First-principles data

GeTeSe [P2<sub>1</sub>/m, #11] by r2SCAN+rVV10 -> centre of gravity of the occupied Te 5p states with respect to the Fermi energy -3.30 eV, selenium 4p occupation number per atom 4.3, centre of gravity of the occupied Se 4p states with respect to the Fermi energy -3.33 eV
LiScSe<sub>2</sub> [R-3m, #166] by DFT (r2SCAN) -> conduction-band effective mass 0.61 m0
BaSb2F12 [P-1] by r2SCAN+rVV10 -> fluorine 2p occupation number per atom 5.6, VBM-referenced center of mass of the occupied F 2p partial DOS -1.41 eV
Zr<sub>2</sub>PdGa [P4/mmm, #123] by DFT (r2SCAN) -> zirconium 4d occupation number per atom 3.1, centre of gravity of the occupied Zr 4d states with respect to the Fermi energy -1.98 eV, palladium 4d occupation number per atom 9.2, centre of gravity of the occupied Pd 4d states with respect to the Fermi energy -3.67 eV, gallium 4s occupation number per atom 1.2, centre of gravity of the occupied Ga 4s states with respect to the Fermi energy -6.74 eV
Ca<sub>2</sub>Ru<sub>3</sub>Ir<sub>2</sub>B<sub>4</sub> [Fmmm, #69] by DFT (r2SCAN) -> mean net atomic charge of Ca from Bader analysis 1.41 e, mean net atomic charge of Ru from Bader analysis -0.36 e, mean net atomic charge of Ir from Bader analysis -0.58 e, mean net atomic charge of B from Bader analysis -0.15 e
Sr2Pt2Ga3Sn [Cm] by DFT (r2SCAN) -> main component V<sub>zz</sub> of the EFG tensor at Sn 8.91 ×10²¹ V/m², quadrupole asymmetry parameter for tin 0.31
Mg<sub>4</sub>In<sub>4</sub>Ga [I4/mmm, #139] by DFT (r2SCAN) -> density of states at the Fermi level 0.36 per eV per atom
Zr<sub>4</sub>IrPd [Cmmm, #65] by DFT (r2SCAN) -> σ<sub>abs</sub>/V for a small spherical nanoparticle in water at λ = 400–700 nm 14 μm²/μm³, σ<sub>abs</sub>/V for a small spherical nanoparticle in water at λ = 700–1350 nm 4.0 μm²/μm³
Pd<sub>2</sub>InSi [Pmmn, #59] by DFT (r2SCAN) -> PDOS(E<sub>F</sub>) of palladium 4d orbitals per eV per atom of Pd 0.14, PDOS(E<sub>F</sub>) of indium 5s orbitals per eV per atom of In 0.066, PDOS(E<sub>F</sub>) of indium 5p orbitals per eV per atom of In 0.30, PDOS(E<sub>F</sub>) of silicon 3p orbitals per eV per atom of Si 0.33
Sc<sub>5</sub>Sn<sub>2</sub> [C2/c, #15] by DFT (r2SCAN) -> plasma frequency 1.66 eV, root-mean-square Fermi velocity 1.72 ×10⁵ m/s, λ × ρ<sub>0</sub> 33.7 ×10⁻¹⁶ Ω m², minimum unscreened plasma frequency 1.51 eV, plasma frequency along the direction where it is highest 1.83 eV, product of resistivity and electron mean free path along the most favourable axis 29.7 ×10⁻¹⁶ Ω m²
NaLi<sub>2</sub>Mg<sub>2</sub>SbO<sub>6</sub> [C2/m, #12] by r2SCAN shifted to the HSE06 gap -> refractive index n for 589 nm light polarised almost normal to the a–b plane 1.73, index of refraction at 3° to the a-axis for a wavelength of 589 nm 1.75, refractive index for 589 nm light polarised parallel to the b-axis 1.77
KCuGa2Cl8 [P-3] by r2SCAN+rVV10 shifted to the HSE06 gap -> threshold energy for direct absorption of 1 per micrometer 4.10 eV, theoretical excess of the optical onset over the energy gap 0.48 eV, threshold energy for direct absorption of 10 per micrometer 4.50 eV, coefficient of direct absorption for 589 nm light 0.00 per μm, ideal solar cell efficiency for a 0.5 μm thick absorber with direct absorption only 0.1 %